Computed values

r2SCAN run on Mg2Zn3SeS4 [Cmc21] finished: cell volume per atom = 21.4 Å^3/atom
HSE06+D3 run on trigonal germanium diselenide [P-3m1] finished: cell volume per atom = 21.5 Å^3/atom
r2SCAN+rVV10 run on triclinic NbSe4 (niobium selenide) [P-1] finished: cell volume per atom = 24.8 Å^3/atom
r2SCAN run on Zr2Ge [P-62m] finished: cell volume per atom = 20.4 Å^3/atom
HSE06 run on orthorhombic Mg2CdO3 (magnesium cadmium oxide) [Cmc21] finished: cell volume per atom = 13.1 Å^3/atom
HSE06 run on monoclinic KYGe2O6 [C2/c] finished: cell volume per atom = 14.5 Å^3/atom
r2SCAN+rVV10 run on orthorhombic Hf2ZrN4 (hafnium zirconium nitride) [Pnma] finished: cell volume per atom = 11.5 Å^3/atom
r2SCAN+rVV10 run on AgSe2 [Pa-3] finished: cell volume per atom = 22.6 Å^3/atom
r2SCAN+rVV10 run on Rb2SnP2 [Ibam] finished: cell volume per atom = 33.5 Å^3/atom
PBEsol run on orthorhombic Y2AlGe3 (yttrium aluminum germanide) [Pnma] finished: cell volume per atom = 20.4 Å^3/atom
r2SCAN run on InSiO3 [P-31m] finished: cell volume per atom = 13.3 Å^3/atom
HSE06 run on Bi8Te3 [R-3m] finished: cell volume per atom = 34.9 Å^3/atom